{"compound": "InGaZnO4 in the amorphous phase", "system": "O atom (neighbours Zn at 1.96 Å (which has 5 O), Zn at 2.01 Å (4 O), In at 2.11 Å (5 O), Ga at 2.18 Å (5 O); 3.49 Å from the defect) at an O vacancy holding one H (charge 0; as H on metal; the missing O was bonded to 2 In, 1 Ga and 1 Zn; nearest metals Ga at 2.1 Å, In at 2.2 Å, Zn at 2.3 Å, In at 2.3 Å and Zn at 3.3 Å)", "method": "LAK on r²SCAN geometries", "remark": "a learned potential made the glass; the structure isn't a minimum in HSE06; it may ionize in a larger cell; this form is never the stable one in HSE06", "l = 0 component of the spin population in the atom's PAW augmentation sphere [electrons]": 0.009, "p spin population ρp inside the atom's PAW sphere [electrons]": 0.064}